First-principles data

CH3O on the hfac-covered Rh(211) surface (1.7 hfac nm⁻²), 1.78 nm² cell, hfac: hexafluoroacetylacetonate by RPBE//rev-vdW-DF2 (remark: the same calculation in rev-vdW-DF2 missed its lab check on clean surfaces; the layer has a lower arrangement that the search missed; the search may have missed a lower arrangement of the layer; the clean surface's cell may differ in width) => change in E_ads with respect to the pristine surface (positive = less strongly bound) -0.04 eV
Mo(CH2CHCHCH2)3* on CH2CHCHCH2-precovered Mo(110), 1.7 CH2CHCHCH2 nm⁻², 1.75 nm² of surface per periodic cell by RPBE//rev-vdW-DF2 (remark: the same calculation in rev-vdW-DF2 missed its lab check on clean surfaces; an adsorbed state may be short-lived) => change in E_ads with respect to the pristine surface (positive = less strongly bound) 3.36 eV
NH2* on dmpd-precovered Ru(10-15) (1.2 dmpd/nm²), 1.69 nm² cell, dmpd: 2,4-dimethylpentadienyl by r2SCAN+rVV10//rev-vdW-DF2 (remark: the same calculation in rev-vdW-DF2 missed its lab check on clean surfaces; the clean surface's cell may differ in width) => change in E_ads with respect to the pristine surface (positive = less strongly bound) 0.22 eV
Ru(chd)(CO)3 adsorbed on Al-terminated RuAl(100) precovered with 22.3 Ru per nm², 1.61 nm² cell, chd: 1,3-cyclohexadiene by optB88-vdW//rev-vdW-DF2 (remark: the same calculation in rev-vdW-DF2 missed its lab check on clean surfaces; the surface itself rearranges; the layer rearranges into a higher form than its reference, and a lower one may exist; an adsorbate's ring lies on the surface, and has nearly left its metal; it may split as it lands; the search may have missed a lower arrangement of the layer; it binds differently on the clean surface) => change in E_ads with respect to the pristine surface (positive = less strongly bound) -3.71 eV
CHOH on Ir(111) in the presence of preadsorbed acac (1.9 ligands/nm²), 1.61 nm² cell, acac: acetylacetonate by r2SCAN+rVV10//rev-vdW-DF2 (remark: the same calculation in rev-vdW-DF2 missed its lab check on clean surfaces; the clean surface's cell may differ in width) => change in E_ads with respect to the pristine surface (positive = less strongly bound) -0.07 eV
SiH3Cl adsorbed at Ni/Si-terminated NiSi(111) with 1.9 nm⁻² of pre-adsorbed Me-amd, 1.54 nm² cell, Me-amd: N,N'-dimethylacetamidinate by r2SCAN+rVV10//rev-vdW-DF2 (remark: the same calculation in rev-vdW-DF2 missed its lab check on clean surfaces; an adsorbed state may be short-lived; the search may have missed a lower arrangement of the layer; the clean surface's cell may differ in width) => change in E_ads with respect to the pristine surface (positive = less strongly bound) -0.08 eV
SiHCl3 on Co/Si-terminated CoSi(100) with 4.3 preadsorbed PF3 per nm², 1.17 nm² of surface per periodic cell by r2SCAN+rVV10//rev-vdW-DF2 (remark: the same calculation in rev-vdW-DF2 missed its lab check on clean surfaces; an adsorbed state may be short-lived; a pose with a barely broken bond is lower; it may split as it lands; the slab's lower magnetic state isn't used; it binds differently on the clean surface) => change in E_ads with respect to the pristine surface (positive = less strongly bound) 0.50 eV